First-principles data

When Sr3MgSi2O8 [C2/c] is calculated with r2SCAN, the formation energy is -3.26 eV/atom. When Sr3MgSi2O8 (P21/c) is measured, the formation enthalpy is -1058.9 kcal/mol, or -3.28 eV/atom (298 K).

When MgGa2GeN4 [I-42m] is calculated with r2SCAN+rVV10, the volume is 11.5 Å³/atom.